DFT results

r²SCAN+rVV10 run on amorphous Al2O3 with 7.2 F per nm², top Al atom (originally bonded to 2 O and 2 F) carrying 2 CO, 1.11 nm² cell (remark: a state may be metastable; one patch of a glass that a learned potential made; the surface is metastable, as it has a lower form) finished: QTAIM charge of the Al atom = 2.60 e, total Bader charge of the ligands = -0.03 e, displacement of the Al atom toward the vacuum = 0.10 Å, shortest surface bond of the Al atom = 1.74 Å, number of bonds still linking the Al atom to the surface = 4
r²SCAN+rVV10 run on amorphous AlF3 (a-AlF3), top Al atom (originally bonded to 5 F) carrying 3 HCOO (the surface has 3 F fewer), cell area 1.39 nm² (remark: one site of one small amorphous model) finished: QTAIM charge of the Al atom = 2.62 e, total Bader charge of the ligands = -2.55 e, displacement of the Al atom toward the vacuum = -0.09 Å, shortest surface bond of the Al atom = 1.78 Å, number of bonds still linking the Al atom to the surface = 2